First-principles data

Task: estimate the PET-OMat-S (machine-learned potential) result for NiAu2CuSn2 [Immm] (uniaxially strained by +2.25% along [001]).
Answer: energy difference ΔE with respect to the unstrained lattice 2.772 meV per atom and σ (uniaxial, tension positive) 2.164 GPa